Calculated properties

Crystal	Symmetry	Case	Theory	Remark	Result
I2 Li4 Pb1 Se2	P4/mmm	+2.4% axial strain in the [100] direction	PBE	without LO-TO splitting	highest zone-center phonon frequency 410 cm⁻¹
Se8 W3 Zr1	Pmm2	+1% axial strain in the [001] direction	GFN1-xTB (tight binding)	-	density of states within about 0.4 eV of the Fermi level 0.314 states/eV per atom; energy relative to the unstrained cell 0.692 meV/atom; uniaxial stress, positive in tension 1.159 GPa